crystal  space group  case  theory  remark  surface energy [J m-2]  measured
Co6GaSn (111) surface  P4/mmm, #123  -  r²SCAN  -  1.77  -
MnCoGa (103) surface  I4mm, #107  -  r²SCAN  -  1.76  -
CaGa2Sb2O7 (10-11) surface  R32, #155  -  r²SCAN  -  0.77  -
CaCu6Ge2 (010) surface  Cmcm, #63  -  r²SCAN  -  1.00  -
TiMo3 (012) surface  Immm, #71  -  r²SCAN  -  3.19  -
Cd2AsBr (101) surface  I-42d, #122  -  r2SCAN+rVV10  perhaps lowered by a distortion  0.44  -
Y4Mg3O9 (10-17) surface  R32, #155  -  r²SCAN  -  1.04  -
AgCdAlTe3 (110) surface  I-42d, #122  -  r²SCAN  -  0.30  -
gallium arsenide (GaAs)  -  (311) face  r2SCAN+rVV10  -  1.04  GaAs (F-43m): surface energy = 0.87 J/m² ((110) face, fracture energy, fracture experiments)
ZrGa (001) surface  I41/amd, #141  -  r²SCAN  -  1.54  -
InGa2N3 (010) surface  Cm, #8  -  r2SCAN+rVV10  -  1.78  -
SrGeS3 (001) surface  P21/c, #14  -  r2SCAN+rVV10  -  0.55  -
Y3Cu4Si4 (114) surface  Immm, #71  -  r²SCAN  -  1.51  -
TcCoAl  I4mm  (110) surface  r²SCAN  -  2.39  -
LiSr2Ni16 (11-23) surface  R3m, #160  -  r²SCAN  -  1.61  -
ZrCuGe2 (111) surface  P4/nmm, #129  -  r²SCAN  -  1.48  -
TiCuSiAs (102) surface  P4/nmm, #129  -  r²SCAN  -  1.31  -
UNiAs2  P4/nmm  (100) surface  r²SCAN  -  1.24  -
Zn2NCl  Pna21  (210) surface  r²SCAN  -  0.76  -
Li2PtAl (110) surface  F-43m, #216  -  r²SCAN  -  1.11  -
KBaHg6 (30-31) surface  P-6m2, #187  -  r²SCAN  -  0.36  -
ZrPtGa (11-21) surface  P-62c, #190  -  r²SCAN  -  1.92  -
Ra3Lu4O9 (10-17) surface  R-3m, #166  -  r²SCAN  -  1.08  -
Al2Hf5N3 (01-18) surface  R-3m, #166  -  r²SCAN  -  1.93  -
Cu3SiTe4 (112) surface  I-42m, #121  -  r2SCAN+rVV10  -  0.62  -
Mo4FeB3 (001) surface  I4/mcm, #140  -  r²SCAN  -  3.20  -
Li2Cu3 (001) surface  P-1, #2  -  r²SCAN  -  0.93  -
PrPd2As2 (105) surface  I4/mmm, #139  -  GGA-PBEsol  -  0.92  -
barium zincate (BaZnO2)  P3121, #152  (10-10) face  r²SCAN  -  0.98  -
BaAlGe  P-6m2  (10-11) surface  r²SCAN  -  0.59  -
Hf3SnO8  P2  (11-1) surface  r²SCAN  -  1.53  -
chalcopyrite silver aluminum telluride (110) surface  -  -  r²SCAN  -  0.32  -